Relaxed structures from a DFT study of these cases:
- an O vacancy with added S near the interface of amorphous HfO2 on amorphous In2O3
- an O vacancy near the interface of amorphous HfO2 on amorphous In2O3

They can include metastable forms and reference structures, such as a clean host or a free molecule. Learned potentials proposed many of the starting structures, and made any amorphous part.

A periodic cell (Hf40In52O157S, charge +3, net moment 1 μB), relaxed in r2SCAN:
250
Lattice="11 0 0 0 11 0 0 0 26.2338" pbc="T T T"
O 10.863 9.435 0.016
Hf 7.71 8.102 0.239
O 9.528 7.12 0.31
O 5.839 9.423 0.254
O 10.981 4.482 0.416
Hf 5.626 5.409 0.39
In 1.856 5.544 0.439
O 1.024 0.754 0.584
O 3.912 6.35 0.599
In 9.791 0.164 0.681
O 7.718 0.787 0.723
O 2.677 3.567 1.002
O 2.716 9.507 1.201
In 0.69 2.768 1.334
In 5.749 0.266 1.405
In 4.378 8.232 1.411
O 3.774 1.17 1.593
O 6.465 7.172 1.677
O 8.632 9.287 1.719
In 10.647 8.275 1.897
O 9.81 1.935 1.976
In 7.87 2.947 2.082
O 1.45 7.051 2.054
O 5.632 4.531 2.175
In 2.09 0.107 2.462
In 4.193 2.993 2.645
O 6.107 1.933 2.651
O 8.261 4.911 2.759
O 1.003 4.951 2.881
O 0.191 10.112 2.986
O 1.292 1.948 3.259
O 5.611 10.095 3.265
O 4.293 7.446 3.422
In 7.514 9.172 3.441
In 6.513 5.975 3.512
In 10.073 5.368 3.582
In 2.456 6.392 3.814
O 10.195 7.516 3.883
In 10.137 1.52 4.03
O 3.472 4.443 4.089
O 8.15 2.28 4.213
O 2.591 10.506 4.514
In 6.303 0.961 4.6
O 4.245 1.934 4.624
In 1.595 3.569 4.589
O 7.293 7.556 4.618
O 10.517 3.489 4.807
In 4.236 9.019 4.863
In 0.695 9.443 4.906
O 7.961 10.613 4.858
O 2.264 8.007 5.237
O 6.274 5.027 5.462
O 9.115 5.416 5.513
O 1.31 5.543 5.578
O 10.576 0.468 5.742
In 4.701 3.652 5.751
In 8.066 3.654 5.784
In 9.064 7.429 5.872
In 3.091 0.812 6.107
O 5.045 10.633 6.171
O 6.473 2.4 6.295
O 1.695 2.606 6.472
O 10.516 8.9 6.524
O 4.632 7.843 6.689
In 8.888 10.378 6.713
In 10.737 4.759 6.807
In 2.487 6.748 6.956
O 3.896 5.107 7.077
O 7.838 8.472 7.288
In 5.73 6.131 7.359
In 0.145 1.551 7.523
O 4.023 2.211 7.491
O 9.495 3.11 7.528
O 1.809 10.972 7.656
O 9.846 6.431 7.803
In 5.807 9.315 7.831
In 5.827 1.378 7.972
O 7.36 10.992 8.078
In 2.716 3.594 8.304
O 1.316 5.074 8.282
O 7.334 5.189 8.343
In 0.507 9.402 8.548
O 10.043 10.968 8.512
O 1.687 7.707 8.594
In 8.194 7.135 9.007
O 6.047 7.553 9.044
O 4.609 10.817 9.069
O 1.288 2.224 9.318
In 8.403 3.731 9.411
In 0.17 6.401 9.458
In 2.641 0.549 9.588
O 4.057 4.43 9.718
O 6.459 2.206 9.783
O 10.003 8.255 9.79
In 8.514 0.08 9.965
O 10.108 4.729 10.213
O 1.41 10.122 10.454
O 9.241 2.021 10.578
O 6.824 9.876 10.554
In 2.964 5.809 10.79
O 3.747 7.819 10.85
In 5.486 0.428 10.932
In 0.182 3.033 10.996
In 5.359 3.522 11.037
In 5.905 8.057 11.132
O 3.752 1.593 11.175
O 7.901 7.133 11.252
O 7.393 4.18 11.395
O 1.137 6.806 11.405
O 1.869 4.19 11.686
In 9.647 8.282 11.836
In 2.061 8.72 11.82
O 9.083 10.331 11.925
S 4.965 5.968 12.29
O 6.761 1.039 12.406
In 8.239 2.519 12.45
O 0.84 1.716 12.682
In 8.133 5.577 12.838
O 10.059 3.885 12.902
In 2.883 2.546 13.009
In 0.487 5.444 12.982
O 4.742 3.516 13.083
O 5.836 8.906 13.105
O 0.266 9.033 13.132
In 10.585 0.015 13.225
O 9.771 6.809 13.324
In 7.359 10.276 13.367
O 3.17 9.115 13.499
O 9.302 1.552 13.989
O 7.296 3.431 14.172
O 1.591 3.965 14.301
O 4.267 6.138 14.384
O 3.645 1.164 14.521
O 7.015 5.939 14.549
Hf 0.105 2.647 14.636
O 8.889 9.346 14.632
Hf 4.606 8.258 14.744
Hf 5.53 4.325 14.84
O 0.947 6.492 14.751
In 2.336 10.536 14.791
O 0.536 0.562 15.075
Hf 10.57 8.053 15.126
O 6.974 0.403 15.164
Hf 2.548 5.555 15.602
Hf 8.011 2.226 15.678
O 9.699 3.645 15.679
O 6.351 8.457 15.713
O 1.288 8.919 15.671
O 3.678 3.875 15.876
O 4.009 9.858 15.966
Hf 4.975 0.722 16.15
O 9.355 6.563 16.25
O 5.982 2.661 16.267
O 3.409 7.298 16.328
Hf 7.272 6.847 16.408
Hf 8.149 10.086 16.505
O 9.215 0.842 16.591
O 0.932 2.45 16.583
O 5.811 5.393 16.68
O 10.115 9.373 16.899
Hf 9.45 4.767 17.326
Hf 0.146 0.774 17.417
O 1.845 5.086 17.389
Hf 2.253 8.538 17.42
O 6.282 10.739 17.444
O 8.101 3.242 17.535
O 3.717 1.207 17.599
Hf 2.625 3.116 17.662
O 7.884 8.377 17.735
O 1.601 10.441 17.849
Hf 6.31 4.033 18.032
O 0.693 7.486 18.133
O 7.729 5.651 18.24
O 4.447 3.5 18.539
O 10.688 4.453 18.781
Hf 9.936 8.622 18.824
O 8.518 10.385 18.795
O 1.554 1.686 18.93
O 10.142 1.535 19.052
Hf 6.595 9.691 19.108
O 3.228 9.048 19.171
Hf 2.982 0.158 19.384
Hf 1.263 5.828 19.416
O 5.891 7.849 19.379
O 2.179 3.89 19.643
O 3.194 6.281 19.602
O 9.091 7.202 19.924
O 5.004 10.718 19.913
Hf 0.283 2.914 20.147
O 6.188 4.475 20.091
Hf 7.183 6.411 20.25
O 10.532 9.887 20.253
Hf 8.975 0.584 20.442
Hf 4.139 3.67 20.531
Hf 4.077 7.691 20.526
O 7.242 1.782 20.608
O 0.55 7.406 20.667
O 3.722 1.702 20.762
O 7.23 10.213 21.047
O 0.327 4.888 21.188
O 1.973 10.73 21.187
O 8.479 5.111 21.294
O 9.624 2.457 21.353
O 5.511 6.649 21.517
Hf 5.665 0.764 21.554
Hf 0.876 9.087 21.749
Hf 7.498 3.47 21.852
Hf 9.935 6.507 21.861
O 1.139 2.444 21.987
O 3.234 4.686 22.006
O 7.834 7.547 22.026
O 2.819 8.066 22.053
O 5.414 2.837 22.158
O 9.343 0.089 22.386
O 10.042 8.495 22.661
O 4.279 10.913 22.737
Hf 2.489 1.025 22.828
Hf 8.066 9.524 22.892
Hf 1.348 4.4 23.02
O 6.495 4.76 23.216
O 0.69 6.418 23.216
Hf 10.253 1.739 23.308
Hf 6.495 6.779 23.41
O 6.807 0.289 23.518
O 8.244 2.748 23.538
Hf 4.483 4.349 23.637
O 6.163 8.807 23.623
O 0.827 0.538 23.791
O 3.036 2.765 23.827
O 1.184 8.984 23.844
O 9.253 6.232 23.927
O 10.794 3.611 24.013
O 4.569 6.394 23.964
Hf 2.647 7.273 24
O 2.517 5.174 24.533
Hf 5.035 10.262 24.536
Hf 10.486 7.824 24.708
O 8.575 8.95 24.812
O 3.127 0.348 24.896
O 3.549 8.847 24.956
O 9.399 1.101 25.06
Hf 7.45 1.712 25.117
In 9.391 4.663 25.32
O 4.978 3.846 25.549
O 6.894 6.516 25.452
O 5.489 1.079 25.589
O 1.306 7.32 25.635
Hf 1.794 9.99 25.597
In 3.568 2.168 25.87
O 7.804 3.554 26.195

A periodic cell (Hf40In52O157S, charge +4), relaxed in r2SCAN:
250
Lattice="11 0 0 0 11 0 0 0 26.2338" pbc="T T T"
O 10.889 9.49 0.006
Hf 7.735 8.141 0.215
Hf 5.623 5.45 0.314
O 9.54 7.167 0.289
O 5.84 9.464 0.272
O 10.971 4.566 0.42
In 1.821 5.659 0.496
O 3.917 6.399 0.522
In 9.828 0.221 0.647
O 1.057 0.818 0.58
O 7.717 0.884 0.752
O 2.696 3.653 0.995
O 2.77 9.639 1.138
In 5.71 0.326 1.391
In 0.735 2.882 1.404
In 4.306 8.259 1.35
O 3.762 1.243 1.586
O 6.512 7.177 1.627
O 8.66 9.358 1.671
O 9.895 1.969 1.924
In 10.732 8.304 1.864
In 7.905 2.82 2.013
O 1.493 7.172 2.043
O 5.582 4.575 2.094
In 2.104 0.123 2.456
O 6.072 1.994 2.662
In 4.177 3.045 2.658
O 0.94 4.692 2.923
O 8.175 4.643 3.144
O 0.168 10.166 3.068
O 1.324 1.895 3.318
In 7.473 9.179 3.322
O 5.586 10.148 3.264
In 6.319 6.001 3.434
O 4.287 7.423 3.369
In 10.101 5.355 3.544
In 2.362 6.368 3.723
O 10.043 7.478 3.751
In 10.261 1.378 3.96
O 8.226 1.91 4.07
O 3.474 4.472 4.124
O 7.111 7.576 4.492
O 2.622 10.496 4.533
In 6.305 0.91 4.563
O 4.267 1.951 4.642
In 1.568 3.54 4.615
In 4.202 9.01 4.795
O 10.402 3.364 4.902
In 0.705 9.461 4.988
O 7.84 10.374 4.984
In 8.132 3.656 5.247
O 2.205 7.972 5.202
O 6.314 5.032 5.386
O 1.292 5.509 5.577
O 9.199 5.471 5.591
In 8.888 7.483 5.622
O 10.658 0.385 5.761
In 4.753 3.662 5.773
In 3.133 0.831 6.114
O 6.635 2.412 6.186
O 5.054 10.692 6.217
O 1.767 2.575 6.487
O 10.331 8.795 6.528
O 4.547 7.9 6.631
In 8.942 10.448 6.699
In 10.751 4.712 6.8
In 2.533 6.704 6.921
O 4.042 5.165 7.128
In 5.911 6.306 7.093
O 7.52 7.849 7.188
O 4.158 2.277 7.476
In 0.235 1.511 7.561
O 9.755 3.039 7.667
O 1.83 10.918 7.663
In 5.943 1.294 7.816
In 5.64 9.317 7.841
O 7.366 10.738 8.099
In 2.759 3.566 8.293
O 1.374 5.063 8.284
O 9.596 5.859 8.28
O 1.591 7.685 8.49
O 10.027 10.973 8.54
O 7.079 5.102 8.639
In 0.462 9.39 8.593
In 8.068 7.137 9.101
O 5.911 7.677 9.139
O 4.651 10.879 9.104
In 8.921 3.995 9.344
O 1.39 2.167 9.352
In 0.214 6.38 9.496
In 2.66 0.442 9.639
O 6.558 2.148 9.64
O 9.93 8.185 9.75
O 3.99 4.345 9.836
In 8.468 0.237 9.994
In 5.951 4.102 10.048
O 1.408 10.003 10.451
O 9.275 2.141 10.598
O 10.424 4.751 10.618
In 2.897 5.744 10.85
O 6.753 10.14 10.86
In 5.481 0.806 10.961
In 0.314 2.827 11.106
O 3.76 7.649 11.13
In 5.738 8.307 11.127
O 3.572 1.386 11.34
O 7.705 7.323 11.269
O 7.479 4.388 11.447
O 1.13 6.814 11.443
O 1.912 4.102 11.77
In 9.614 8.318 11.808
In 2.08 8.696 11.906
O 9.138 10.38 11.867
O 6.783 1.28 12.484
In 8.3 2.712 12.509
S 4.631 5.534 12.676
O 0.908 1.534 12.782
In 0.283 5.402 12.856
In 7.703 5.931 12.893
In 2.928 2.547 12.995
O 10.213 3.652 13.017
O 0.238 8.957 13.138
O 4.712 4.011 13.18
O 5.944 8.768 13.18
In 7.321 10.388 13.227
O 9.59 6.78 13.259
In 10.494 10.922 13.385
O 3.264 9.258 13.499
O 3.991 6.271 13.942
O 9.277 1.52 14.036
O 7.324 3.477 14.314
O 1.659 3.9 14.321
O 8.916 9.422 14.531
O 3.748 1.245 14.554
Hf 0.164 2.596 14.641
O 6.65 6.025 14.655
O 0.797 6.39 14.703
Hf 4.661 8.303 14.752
In 2.365 10.613 14.782
Hf 5.613 4.202 15.149
Hf 10.552 8.031 15.095
O 6.968 0.36 15.156
O 0.541 0.519 15.174
Hf 2.427 5.5 15.557
O 1.311 8.884 15.598
Hf 8.084 2.145 15.718
O 9.761 3.556 15.734
O 6.386 8.497 15.793
O 3.715 3.929 15.905
O 3.994 9.843 15.998
Hf 5.016 0.683 16.199
O 9.204 6.485 16.189
O 3.443 7.216 16.166
O 6.037 2.581 16.392
Hf 8.143 10.008 16.472
O 9.246 0.747 16.619
O 1.017 2.442 16.611
Hf 7.223 6.843 16.571
O 10.056 9.172 16.827
O 5.854 5.287 16.861
Hf 9.467 4.734 17.32
Hf 2.303 8.529 17.333
Hf 0.191 0.809 17.448
O 1.815 5.067 17.35
O 6.325 10.738 17.475
O 3.718 1.187 17.61
O 8.171 3.189 17.582
Hf 2.662 3.108 17.704
O 7.874 8.355 17.794
O 1.561 10.394 17.845
O 0.751 7.472 18.068
Hf 6.422 3.937 18.226
O 7.776 5.604 18.337
O 4.505 3.455 18.576
O 10.709 4.478 18.779
Hf 10.005 8.62 18.85
O 8.577 10.355 18.793
O 10.149 1.584 19.05
O 1.576 1.675 18.961
O 3.254 9.046 19.097
Hf 6.638 9.683 19.131
O 5.898 7.839 19.346
Hf 2.996 0.135 19.393
Hf 1.28 5.849 19.393
O 2.203 3.902 19.626
O 3.21 6.297 19.551
O 9.09 7.259 19.943
O 5.014 10.685 19.933
Hf 0.292 2.942 20.159
O 6.186 4.495 20.189
O 10.58 9.937 20.243
Hf 7.194 6.449 20.297
Hf 8.995 0.605 20.426
Hf 4.077 7.713 20.49
O 7.242 1.828 20.555
Hf 4.144 3.655 20.558
O 0.536 7.451 20.587
O 3.735 1.691 20.769
O 7.262 10.252 21.042
O 0.355 4.917 21.174
O 2.002 10.735 21.19
O 8.507 5.131 21.293
O 9.627 2.488 21.355
O 5.506 6.718 21.519
Hf 5.687 0.774 21.558
Hf 0.898 9.103 21.736
Hf 7.511 3.497 21.857
Hf 9.96 6.526 21.855
O 1.151 2.463 21.979
O 3.248 4.723 21.986
O 7.839 7.577 22.031
O 2.82 8.078 22.019
O 5.423 2.836 22.178
O 9.365 0.122 22.369
O 10.055 8.523 22.634
O 4.296 10.928 22.73
Hf 2.511 1.054 22.825
Hf 8.095 9.56 22.892
Hf 1.37 4.431 23.023
O 6.496 4.806 23.181
O 0.725 6.468 23.164
Hf 10.265 1.77 23.307
Hf 6.488 6.826 23.409
O 6.823 0.341 23.495
O 8.26 2.807 23.552
Hf 4.486 4.385 23.624
O 6.195 8.855 23.637
O 0.843 0.582 23.808
O 3.024 2.815 23.808
O 1.198 9.036 23.817
O 9.298 6.267 23.908
O 10.812 3.639 24.005
O 4.582 6.425 23.978
Hf 2.652 7.308 23.991
O 2.524 5.218 24.52
Hf 5.044 10.299 24.537
Hf 10.501 7.871 24.689
O 8.61 9.005 24.799
O 3.152 0.414 24.865
O 3.556 8.897 24.937
O 9.372 1.105 25.031
Hf 7.444 1.76 25.1
In 9.413 4.702 25.3
O 6.935 6.547 25.416
O 5.003 3.852 25.51
O 5.498 1.112 25.579
O 1.304 7.368 25.593
Hf 1.798 10.076 25.564
In 3.546 2.228 25.869
O 7.825 3.607 26.197

A periodic cell (Hf40In52O157S, charge +4), relaxed in r2SCAN:
250
Lattice="11 0 0 0 11 0 0 0 26.2338" pbc="T T T"
Hf 7.713 8.177 0.22
O 5.848 9.492 0.244
Hf 5.607 5.491 0.347
O 9.532 7.168 0.271
O 10.993 4.591 0.478
In 1.835 5.698 0.475
O 3.916 6.455 0.536
O 1.038 0.839 0.594
In 9.825 0.241 0.677
O 7.717 0.915 0.784
O 2.684 3.683 0.995
O 2.786 9.665 1.134
In 5.71 0.348 1.39
In 0.735 2.887 1.429
In 4.34 8.3 1.426
O 3.747 1.261 1.585
O 6.478 7.238 1.655
O 8.657 9.338 1.692
In 10.718 8.303 1.858
O 9.868 1.998 1.968
In 7.883 2.886 2.039
O 1.495 7.193 2.02
O 5.579 4.611 2.124
In 2.087 0.125 2.48
In 4.147 3.076 2.612
O 6.042 2.027 2.679
O 8.26 4.839 2.755
O 0.143 10.183 3.018
O 0.957 4.771 3.051
O 5.58 10.156 3.23
O 1.325 1.926 3.322
In 6.532 5.959 3.442
O 4.261 7.464 3.413
In 7.459 9.175 3.357
In 10.068 5.398 3.508
In 2.372 6.377 3.704
O 10.215 7.539 3.885
In 10.212 1.431 3.983
O 3.453 4.456 4.094
O 8.163 2.095 4.153
O 7.271 7.547 4.512
O 2.546 10.416 4.539
In 6.253 0.921 4.551
O 4.22 1.89 4.716
In 1.565 3.539 4.684
In 4.136 8.945 4.9
In 0.605 9.303 4.891
O 7.814 10.495 4.92
O 10.457 3.325 4.995
O 2.162 7.87 5.238
O 6.377 4.954 5.382
O 9.099 5.381 5.435
In 8.125 3.522 5.65
In 4.767 3.668 5.633
O 10.584 0.433 5.75
In 8.94 7.383 5.841
O 1.334 5.373 5.89
In 3.056 0.736 6.134
O 6.456 2.321 6.314
O 4.951 10.524 6.276
O 1.829 2.562 6.533
O 10.293 8.876 6.52
O 4.507 7.704 6.715
In 8.892 10.468 6.657
In 10.608 4.708 6.784
In 2.545 6.7 7.036
O 4.048 4.949 7.089
In 5.888 6.091 7.266
O 7.427 7.799 7.25
In 0.177 1.547 7.511
O 9.497 3.029 7.562
O 1.713 10.907 7.634
O 9.816 6.325 7.824
In 5.834 1.101 7.881
In 5.677 9.086 7.915
O 3.902 1.784 7.956
O 7.306 10.609 8.05
In 2.853 3.551 8.3
O 9.959 0.016 8.515
O 7.286 5.026 8.466
O 1.567 7.797 8.52
In 0.405 9.454 8.601
O 1.812 5.272 8.761
In 8.104 6.939 9.104
O 5.892 7.387 9.201
O 4.582 10.493 9.249
O 1.317 2.221 9.303
In 8.472 3.618 9.406
In 0.144 6.433 9.425
In 2.706 0.532 9.469
O 6.648 1.834 9.694
O 4.213 4.37 9.801
O 9.858 8.224 9.778
In 8.418 0.064 9.969
O 10.159 4.678 10.158
O 1.442 10.161 10.471
O 9.297 1.965 10.633
In 2.861 5.749 10.585
O 6.887 9.751 10.734
In 5.501 3.24 10.81
In 5.44 0.21 11.018
In 0.217 2.999 10.956
O 3.915 1.675 11.223
O 3.757 7.582 11.179
In 5.861 7.914 11.208
O 7.84 6.987 11.334
O 7.356 4.048 11.398
O 1.05 6.825 11.383
O 1.861 4.154 11.695
In 9.598 8.247 11.84
In 2.068 8.698 11.806
O 9.102 10.33 11.938
O 6.694 1.02 12.438
In 8.253 2.436 12.46
S 4.521 5.605 12.585
O 0.852 1.738 12.688
In 2.881 2.598 12.947
O 9.995 3.937 12.922
In 0.47 5.464 12.943
In 8.166 5.465 12.895
O 4.734 4.007 13.016
O 5.858 8.806 13.126
O 0.254 9.018 13.131
In 10.636 0.019 13.17
In 7.377 10.235 13.346
O 9.742 6.812 13.35
O 3.217 9.308 13.429
O 9.337 1.54 14.004
O 4.148 6.204 14.039
O 7.269 3.348 14.185
O 1.603 3.984 14.286
O 3.719 1.29 14.479
O 6.931 5.892 14.542
Hf 0.12 2.658 14.633
O 8.865 9.313 14.644
O 0.931 6.496 14.739
Hf 4.585 8.358 14.717
In 2.359 10.648 14.757
Hf 5.633 4.262 15.016
O 0.546 0.584 15.062
Hf 10.591 8.082 15.109
O 7.007 0.397 15.16
Hf 2.497 5.542 15.595
O 1.341 8.959 15.617
Hf 8.071 2.196 15.71
O 9.705 3.637 15.683
O 6.306 8.449 15.717
O 3.731 3.934 15.818
O 4.007 9.918 15.944
Hf 5.02 0.741 16.163
O 9.329 6.554 16.221
O 3.447 7.275 16.181
O 6.032 2.655 16.331
Hf 7.277 6.872 16.423
Hf 8.181 10.078 16.507
O 9.258 0.83 16.604
O 0.971 2.467 16.566
O 5.846 5.374 16.726
O 10.141 9.347 16.884
Hf 9.461 4.788 17.323
Hf 0.183 0.802 17.432
O 1.85 5.083 17.362
Hf 2.301 8.566 17.354
O 6.303 10.767 17.442
O 3.736 1.238 17.58
O 8.141 3.242 17.561
Hf 2.647 3.118 17.691
O 7.883 8.39 17.709
O 1.618 10.446 17.839
Hf 6.377 4.034 18.129
O 0.757 7.501 18.067
O 7.752 5.669 18.257
O 4.474 3.543 18.529
O 10.711 4.5 18.764
Hf 10.011 8.649 18.846
O 8.553 10.389 18.786
O 1.578 1.711 18.92
O 10.164 1.583 19.041
O 3.271 9.075 19.107
Hf 6.621 9.717 19.112
Hf 3.006 0.172 19.392
Hf 1.28 5.87 19.402
O 5.905 7.88 19.353
O 2.194 3.92 19.624
O 3.211 6.317 19.559
O 9.076 7.28 19.917
O 5.021 10.736 19.915
O 6.193 4.522 20.125
Hf 0.292 2.962 20.153
O 10.575 9.962 20.233
Hf 7.192 6.472 20.272
Hf 8.986 0.634 20.429
Hf 4.146 3.704 20.536
Hf 4.085 7.731 20.497
O 7.246 1.843 20.57
O 0.523 7.48 20.58
O 3.738 1.738 20.735
O 7.255 10.27 21.029
O 0.346 4.942 21.164
O 1.995 10.774 21.174
O 9.63 2.513 21.34
O 8.499 5.157 21.276
O 5.51 6.717 21.507
Hf 5.683 0.808 21.557
Hf 0.893 9.134 21.731
Hf 7.505 3.522 21.846
Hf 9.944 6.557 21.853
O 1.145 2.499 21.979
O 3.24 4.739 21.983
O 7.836 7.594 22.021
O 2.812 8.109 22.005
O 5.416 2.878 22.152
O 9.357 0.149 22.368
O 10.045 8.554 22.623
O 4.281 10.97 22.721
Hf 2.495 1.085 22.831
Hf 8.074 9.588 22.884
Hf 1.353 4.461 23.026
O 6.497 4.822 23.186
O 0.714 6.495 23.151
Hf 10.247 1.806 23.316
Hf 6.495 6.841 23.41
O 6.805 0.35 23.487
O 8.239 2.78 23.517
Hf 4.482 4.413 23.624
O 6.174 8.87 23.613
O 0.831 0.619 23.806
O 3.022 2.841 23.811
O 1.19 9.072 23.804
O 9.286 6.297 23.907
O 10.791 3.682 24.02
O 4.576 6.453 23.956
Hf 2.648 7.342 23.979
O 2.515 5.25 24.518
Hf 5.04 10.323 24.529
Hf 10.49 7.914 24.678
O 8.588 9.026 24.794
O 3.142 0.438 24.868
O 3.547 8.928 24.908
O 9.373 1.124 25.047
Hf 7.453 1.791 25.115
In 9.423 4.786 25.372
O 6.918 6.573 25.432
O 4.982 3.902 25.526
O 5.499 1.144 25.58
O 1.297 7.404 25.574
Hf 1.799 10.088 25.576
In 3.545 2.25 25.864
O 7.837 3.611 26.165
O 10.877 9.509 26.23

A periodic cell (Hf40In52O157S, charge +4), relaxed in r2SCAN:
250
Lattice="11 0 0 0 11 0 0 0 26.2338" pbc="T T T"
O 10.863 9.458 0.04
Hf 5.709 5.34 0.313
O 9.528 7.126 0.308
Hf 7.709 8.096 0.287
O 5.789 9.373 0.323
O 0.009 4.487 0.427
O 3.978 6.27 0.44
In 1.853 5.576 0.465
In 9.802 0.186 0.644
O 1.031 0.81 0.551
O 7.704 0.825 0.763
O 2.736 3.602 0.994
O 2.712 9.666 1.08
In 4.123 8.171 1.216
In 0.754 2.829 1.427
In 5.702 0.237 1.454
O 3.78 1.219 1.64
O 6.598 6.972 1.598
O 8.626 9.239 1.792
In 10.766 8.218 1.907
O 9.896 1.867 1.976
O 1.586 7.138 1.963
In 7.913 2.712 2.051
O 5.673 4.411 2.063
In 2.094 0.103 2.442
O 6.095 1.879 2.745
In 4.227 3.014 2.749
O 8.459 4.62 2.717
O 1.088 4.628 2.922
O 0.232 10.063 3.085
O 4.195 7.513 3.228
O 1.329 1.846 3.301
In 6.791 5.727 3.27
O 5.617 10.135 3.37
In 7.479 9.128 3.494
In 10.22 5.147 3.596
In 2.384 6.355 3.711
O 10.336 7.297 3.84
In 10.271 1.343 4.015
O 8.234 1.962 4.189
O 3.54 4.527 4.218
O 7.427 7.339 4.467
In 1.696 3.453 4.634
In 4.136 9.055 4.628
O 2.65 10.562 4.574
In 6.287 0.945 4.686
O 4.237 2.07 4.764
O 10.531 3.291 4.899
In 0.826 9.501 5.031
O 7.79 10.394 5.069
O 6.414 4.873 5.188
O 2.295 7.916 5.281
O 9.185 5.26 5.541
O 1.304 5.429 5.592
In 8.271 3.428 5.655
O 10.584 0.299 5.78
In 9.477 7.241 5.794
In 4.756 3.776 5.959
In 3.121 0.911 6.232
In 6.331 6.703 6.201
O 6.562 2.451 6.33
O 4.934 8.204 6.343
O 5.044 10.989 6.377
O 1.647 2.4 6.454
O 10.585 8.821 6.591
In 8.907 10.228 6.772
In 10.898 4.478 6.891
In 2.502 6.529 6.954
O 4.472 5.612 7.127
O 7.881 7.965 7.064
O 9.53 2.918 7.537
In 0.201 1.369 7.594
O 4.076 2.566 7.738
O 1.842 10.787 7.725
O 10.159 6.25 7.781
In 5.608 9.445 7.848
In 5.833 1.374 7.928
O 7.33 10.68 8.123
O 1.64 4.827 8.273
O 7.307 5.195 8.421
O 1.8 7.563 8.597
In 0.52 9.201 8.58
O 10.024 10.836 8.588
In 8.422 6.97 8.824
In 5.369 5.752 9.05
O 5.989 7.76 9.082
O 4.629 10.872 9.187
In 2.832 3.425 9.285
In 8.436 3.557 9.32
O 1.243 1.952 9.451
In 0.477 6.137 9.519
O 6.891 1.99 9.61
In 2.578 0.221 9.721
O 9.996 8.068 9.72
In 8.413 0.198 9.98
O 10.213 4.527 10.005
O 4.404 4.482 10.213
O 1.46 9.675 10.556
O 9.24 2.026 10.772
O 7.618 6.951 10.94
In 5.514 0.992 10.957
O 6.679 10.184 10.991
O 3.545 1.487 11.127
In 0.164 2.957 11.08
O 4.006 7.248 11.136
In 5.801 8.308 11.13
O 7.41 4.452 11.281
O 2.048 3.976 11.379
O 0.741 6.808 11.598
In 10.115 8.379 11.732
O 9.163 10.277 11.849
S 8.134 5.741 11.872
In 2.289 8.281 11.942
In 3.621 5.346 12.01
In 8.178 2.81 12.535
O 6.72 1.324 12.575
O 0.863 1.659 12.752
In 2.888 2.421 12.91
O 10.126 3.788 12.883
O 4.399 3.803 13.173
In 10.998 5.607 13.204
O 6.266 8.523 13.173
In 7.337 10.405 13.211
In 10.492 0.064 13.261
O 0.437 9.166 13.268
O 3.497 9.295 13.281
O 9.555 7.274 13.458
O 2.947 6.588 13.679
O 9.238 1.611 13.992
In 7.5 6.957 14.132
O 1.412 4.116 14.176
O 5.522 6.108 14.239
O 7.222 3.614 14.303
O 3.677 1.162 14.502
Hf 0.085 2.645 14.623
Hf 4.46 7.982 14.608
O 8.858 9.533 14.632
In 2.37 10.517 14.607
Hf 5.351 4.182 14.905
O 0.535 0.513 15.099
Hf 10.609 8.334 15.121
O 6.932 0.357 15.164
O 0.351 6.414 15.168
Hf 2.26 5.573 15.481
O 9.666 3.655 15.64
O 1.453 8.89 15.575
Hf 7.944 2.221 15.652
O 6.279 8.2 15.682
O 3.504 3.97 15.855
O 3.973 9.724 15.904
O 8.436 6.382 16.05
Hf 4.936 0.581 16.149
O 3.457 7.131 16.233
O 5.912 2.529 16.326
O 0.941 2.464 16.529
Hf 8.167 10.15 16.523
O 9.203 0.882 16.582
O 5.791 5.214 16.75
O 10.148 9.414 16.889
Hf 9.268 4.819 17.206
Hf 6.738 7.01 17.18
Hf 2.35 8.527 17.346
Hf 0.163 0.781 17.396
O 1.748 5.103 17.361
O 6.249 10.607 17.448
O 8.077 3.225 17.491
O 3.679 1.133 17.571
Hf 2.565 3.178 17.632
O 8.008 8.442 17.794
O 1.526 10.37 17.887
O 0.692 7.534 18.022
Hf 6.284 3.896 18.121
O 4.393 3.415 18.538
O 7.654 5.549 18.456
O 10.564 4.532 18.675
O 8.483 10.478 18.791
O 1.533 1.71 18.887
Hf 10.019 8.639 18.896
O 10.123 1.563 19.026
O 5.905 7.72 19.038
O 3.329 9.113 19.028
Hf 6.631 9.677 19.156
Hf 2.97 0.179 19.346
Hf 1.176 5.855 19.308
O 3.089 6.412 19.466
O 2.124 3.938 19.593
O 8.963 7.322 19.953
O 5.012 10.655 19.962
Hf 0.215 2.976 20.087
O 6.068 4.45 20.165
O 10.489 9.977 20.285
Hf 8.969 0.62 20.441
Hf 7.162 6.367 20.389
Hf 3.974 7.779 20.444
Hf 4.083 3.612 20.526
O 0.407 7.521 20.51
O 7.189 1.79 20.573
O 3.685 1.661 20.767
O 0.276 4.935 21.11
O 7.245 10.195 21.076
O 1.946 10.73 21.151
O 9.581 2.49 21.335
O 8.493 5.092 21.277
O 5.486 6.941 21.417
Hf 5.665 0.739 21.6
Hf 0.833 9.127 21.743
Hf 7.448 3.469 21.835
O 1.104 2.474 21.914
O 3.214 4.73 21.919
Hf 9.917 6.531 21.863
O 2.732 8.107 21.954
O 7.835 7.499 22.123
O 5.371 2.801 22.19
O 9.31 0.133 22.406
O 10.007 8.527 22.658
O 4.239 10.9 22.738
Hf 2.472 1.064 22.783
Hf 8.076 9.55 22.926
Hf 1.327 4.422 22.954
O 6.406 4.883 23.018
O 0.751 6.481 23.041
Hf 10.22 1.788 23.301
Hf 6.369 6.878 23.427
O 6.767 0.347 23.508
O 8.181 2.794 23.532
Hf 4.424 4.377 23.578
O 6.15 8.89 23.631
O 0.807 0.589 23.776
O 2.984 2.809 23.762
O 4.469 6.446 23.842
O 1.149 9.034 23.825
O 9.382 6.233 23.944
O 10.774 3.657 23.968
Hf 2.563 7.294 23.951
O 2.483 5.189 24.467
Hf 4.99 10.294 24.558
Hf 10.453 7.868 24.723
O 8.563 8.993 24.846
O 3.124 0.437 24.855
O 3.498 8.879 24.943
O 9.349 1.14 25.048
Hf 7.408 1.76 25.115
O 5.041 3.802 25.416
In 9.423 4.699 25.368
O 6.899 6.539 25.365
Hf 1.74 10.126 25.535
O 5.484 1.054 25.64
O 1.244 7.269 25.555
In 3.577 2.213 25.88
O 7.784 3.59 26.181
